Simulation summary

Calculations on In9Ga3Se6Te5S (P31m, No. 157) with r2SCAN+D4 (remark: doubtful: it includes the strain energy of another functional's geometry) yield a ΔH_mix relative to In3GaSe2S2 (P3m1) and In3GaSe2Te2 (P3m1) of -0.837 meV per atom.